Simulation summary

N on O's site in amorphous Ga-Zn oxide (Ga:Zn = 5:1) (at an O site originally bonded to Ga at 1.84 Å, Ga at 1.86 Å, Ga at 2.01 Å, Fermi level at the conduction band minimum, against ½N2 and ½O2) was studied in DD-PBE0 (remark: a learned potential made the glass; not checked against measurements, and a related check on crystals missed; a single hole may be bound too weakly; one site in one model; may include the glass's own relaxation), where its formation energy (charge 0) equals 4.54 eV.
The complex formed by a substitutional B impurity at the Al site and a substitutional Hf impurity at the Al site in wurtzite AlN (in its lowest form at each charge) was studied in hybrid DFT (HSE06) (remark: the spin is unsure; not checked against measurements), where its transition level above the valence band top at a hydrostatic volume change of -1.5% (0/-1) equals 5.205 eV, its transition level above the valence band top at a hydrostatic volume change of +1.5% (0/-1) equals 4.926 eV, its transition level above the valence band top at -2% biaxial strain in the (001) plane (0/-1) equals 5.444 eV, its transition level above the valence band top at +2% biaxial strain in the (001) plane (0/-1) equals 4.622 eV, its transition level above the valence band top at -1% strain under uniaxial stress along [100] in the most favourable orientation (0/-1) equals 5.103 eV and its transition level above the valence band top at +1% strain under uniaxial stress along [100] in the most favourable orientation (0/-1) equals 4.966 eV.
A surface Si atom (bonded to 4 Ni and Si, and to Zr of the adsorbate; 0.2 Å above the adsorbate-free surface's top heavy atom) beside intact adsorbed Zr(NMe2)4 on pristine NiSi(010) in the Pnma setting with b as the smallest lattice parameter (coverage 0.44 per nm²) was studied in r2SCAN on r2SCAN+rVV10 geometries (remark: the thin slab distorts; the surface is metastable, as it has a lower form; partly dissociated, with a bond stretched by over 18%), where its Bader charge of Si (ground state) equals 0.00 e and its Bader charge of Si (with the core hole, counting its charge) equals -0.69 e.
Within r2SCAN ΔSCF, a Zn atom (with a share of the trapped electrons; neighbours O at 1.98, 2.00 and 2.12 Å; nearest metal Ga at 2.47 Å; 1.71 Å from the defect) at an O vacancy (charge 0; the missing O was bonded to 1 In, 2 Ga and 1 Zn; nearest metals Ga at 1.5 Å, Zn at 1.7 Å, Ga at 2.3 Å, In at 2.3 Å and Ga at 3.5 Å) in amorphous multicomponent oxide with In, Ga and Zn cations in a mole ratio of 1:4:1 (remark: not checked against measurements; a learned potential made the glass) is found to have a core-level Zn 2p binding-energy shift (relative to its element's mean in the defect-free film) of -0.35 eV.
The etch step *IrF5 + *F → IrF6(g) (the Ir is an adatom, and takes F from the terrace) on Ir(111) at a terrace loading of 8.8 F/nm² (1.02 nm² cell) was studied in RPBE//r2SCAN+rVV10 (remark: not checked against measurements), where its reaction energy (to the adsorbed product in its lowest form found) equals -0.05 eV.
Within DD-r2SCAN, the complex formed by a substitutional Ga impurity at the Mg site and a substitutional Ga impurity at the Mg site in periclase (MgO) (in its lowest form at each charge) (remark: the pair may not be bound; not checked against measurements) is found to have a relaxation volume (charge -2, Fermi level at the valence band top) of 29.4 Å³, a relaxation volume (charge -2, Fermi level at the conduction band bottom) of 8.6 Å³, a slope of the formation energy with tensile biaxial strain in the (001) plane (charge -2, Fermi level at the valence band top, minimum over orientations) of -473 meV/%, a slope of the formation energy with tensile biaxial strain in the (001) plane (charge -2, Fermi level at the valence band top, maximum over orientations) of -459 meV/%, a slope of the formation energy with tensile strain under uniaxial stress along [110] (charge -2, Fermi level at the valence band top, minimum over orientations) of -273 meV/% and a slope of the formation energy with tensile strain under uniaxial stress along [110] (charge -2, Fermi level at the valence band top, maximum over orientations) of -170 meV/%.
Within rev-vdW-DF2, Zr(MeCp)(CH3) adsorbed on Al-terminated D023-ZrAl3(110) is found to have a shortest bond from adsorbate Zr to surface Al of 2.83 Å, a shortest bond from adsorbate C to surface Al of 2.16 Å, a longest Zr-C bond length within the adsorbate of 2.56 Å and a longest C-C bond length within the adsorbate of 1.50 Å.
The band of the O-H stretch of weakly hydrogen-bonded OH bonded to Hf and Si (one mode per cell) at the reacting site after the step O-H* + O-Hf(OMe)3* → (O)2Hf(OMe)2* + MeOH (earlier: Hf(OMe)4 monomer binds at O-H and loses OMe as MeOH) on a-SiO₂ surface at a coverage of 4.1 OH/nm² (1.5 nm² cell) was studied in r2SCAN+rVV10 (remark: such values missed their lab check in r2SCAN+rVV10; one small patch, and a learned potential made the glass; the product may have lower forms; rough for a hydrogen-bonded group), where its anharmonic wavenumber (Morse estimate) equals 3520 cm-1.
Within rev-vdW-DF2, the band of the C-C stretch of CH3 bonded to C (mixed with the wag of SiH2 bonded to N and O; the lower in wavenumber of 2 such; 2 modes per cell) at the reacting site before the step O-H* + O-SiH2(NEt2)* → (O)2SiH2* + HNEt2 (earlier: SiH2(NEt2)2 binds at O-H and loses NEt2 as HNEt2) on a-InGaZnO₄ surface at a coverage of 6.9 OH/nm² (1.2 nm² cell) (remark: not checked against measurements; one small patch, and a learned potential made the glass) is found to have an infrared intensity (per cell, field normal to the surface) of 19 km/mol.
Within rev-vdW-DF2, the band of the symmetric N-H stretch of weakly hydrogen-bonded NH2 bonded to Hf and Si (2 modes per cell) at the reacting site after the step N-H* + N-HfCl3* → (N)2HfCl2* + HCl (earlier: HfCl4 binds at N-H and loses Cl as HCl) on β-Si₃N₄(0001) functionalized with NH₂ at 6.0/nm² and NH at 6.0/nm² (1.5 nm² cell) (remark: the product may have lower forms) is found to have a mean length of the stretching bonds of 1.030 Å.
Within CCSD(T)//ωB97X-D3(BJ), the gas-phase ion-pair formation e⁻ + P(NMe2)3 → P(NMe2)2⁺ + NMe2⁻ + e⁻ (remark: not checked against measurements) is found to have a thermochemical threshold energy at 0 K of 7.93 eV.
W self-diffusion along the Σ11 (332)[1-10] symmetric tilt grain boundary in bcc W was studied in DFT (r2SCAN) (remark: this method missed its lab check), where its migration barrier of the W vacancy (along [1-10]) equals 1.48 eV, its migration barrier of the W vacancy (along [11-3]) equals 1.39 eV, its migration barrier of the W self-interstitial (along [1-10]) equals 1.02 eV and its migration barrier of the W self-interstitial (along [11-3]) equals 0.69 eV.